| formula | symmetry | system | functional | remark | result |
|---|---|---|---|---|---|
| Ca2RhNiGe2 | P-4m2 | Ag substituting for Rh, 1 in 4 | r2SCAN | - | substitution energy 1.29 eV |
| NaLiZnO2 | C2/m, no. 12 | - | r²SCAN+D3(BJ) | - | mean atomic volume 11.2 Å3/atom |
| ordered Cs0.2Rb0.8Br | Immm, no. 71 | - | PET-MAD-S 1.6 (machine-learned potential) | - | mean atomic volume 43.2 Å3/atom |
| PdCuO2 | R-3m | - | SOGGA11 | - | electronic DOS in a window of about ±0.4 eV centered on the Fermi energy 0.808 states/eV per atom |
| Li5GaS4 | P21/m | - | HSE06 | - | a 6.234 Å; unit-cell parameter b 7.796 Å; c-axis length 6.879 Å |
| SrGe2P2 | R-3m, no. 166 | - | r²SCAN+rVV10 | - | mean atomic volume 21.8 Å3/atom |
| YScO3 | Imma, no. 74 | point defect Ba_Y, doped with 25% barium | r²SCAN+SOC | - | total spin moment per cell 0.991 Bohr magnetons; maximum atom-resolved spin moment 0.550 Bohr magnetons; maximum magnitude of the site-projected orbital moment 0.001 Bohr magnetons |
| Hf3NiGe2 | Pnma, no. 62 | (001) facet, 10.2 Å thick film | MACE-MPA-0 (machine-learned potential) | - | surface energy per unit area 1.71 J/m² |
| TaVO5 | Pnma, no. 62 | - | TPSS | doubtful: it includes the strain energy of another functional's geometry | E_form -2.60 eV/atom |
| TiFe2Ga | Fm-3m | (110) surface, 8.1 Å film | PET-OMat-S (machine-learned potential) | - | surface energy per unit area 2.16 J/m² |
| MgAl10O16 | R3m, no. 160 | point defect H_O (site 1 of 8), on 1 of 16 sublattice sites | HLE17 | - | total spin moment per cell 1 Bohr magnetons; maximum atom-resolved spin moment 0.279 Bohr magnetons |
| HgTe | P3221 | Co substituting for Hg, 8.33% Co | LDA | doubtful: the run may have ended in a false, metastable or unconverged electronic or spin state | total spin moment per cell 0.000 Bohr magnetons; maximum atom-resolved spin moment 0.000 Bohr magnetons |
| Y4Hf2As5P | Cm, no. 8 | - | BEEF-vdW | - | E_form -1.35 eV/atom |
| CeH2P2O6 | - | La substituting for Ce in a sheet, 1 in 4 | PBEsol+SOC | - | E_vac − EF 6.85 eV |
| Nb2C | P-3m1 | (11-20) surface, 6.2 Å film | r2SCAN | - | mean nearest-neighbor separation 2.107 Å; film thickness measured between the outermost atomic centers 4.554 Å; shortest interatomic distance 2.072 Å |
| Sn2S3 | C2/m, no. 12 | - | r²SCAN+rVV10 | - | electronic DOS in a window of about ±0.4 eV centered on the Fermi energy 0.290 states/eV per atom |